Calculated properties

compound & space group & system & method & D(E) averaged from about 0.4 eV below to about 0.4 eV above E$_{F}$ [states/eV per atom] \\
\hline
CuO & P42/mmc & P substituting for O, 12.5% P & HISS & 0.346 \\
SnPtS3Te & P3m1 & neutral Te vacancy, 24-atom cell & LDA (VWN) & 0.327 \\
Hf1 Mg2 Sc3 & P4/mmm, tetragonal & neutral Hf vacancy (V$_{\mathrm{Hf}}$), supercell size: 24 atoms & rev-vdW-DF2 & 1.187 \\
Sr3Pd4Bi2Sb2 & P-3m1 & - & MS1 & 0.333 \\